Simulation summary

RhGeTe3 (R-3, rhombohedral) (at 600 K) was studied in r²SCAN+rVV10, where its upper cut-off frequency enclosing 50% of the integrated spectral thermal conductivity κ(ω) equals 32 cm-1 and its upper cut-off frequency enclosing 90% of the integrated spectral thermal conductivity κ(ω) equals 69 cm-1. Electrons in PtHg4 (Im-3m) was studied in HSE06 + SOC, where its thermoelectric power at 900 K and a carrier density of 1e+18 cm⁻³ equals 41 μV/K, its thermoelectric power at 900 K and a carrier density of 1e+19 cm⁻³ equals 41 μV/K, its thermoelectric power at 900 K and a carrier density of 1e+20 cm⁻³ equals 40 μV/K and its thermoelectric power at 900 K and a carrier density of 1e+21 cm⁻³ equals 6 μV/K.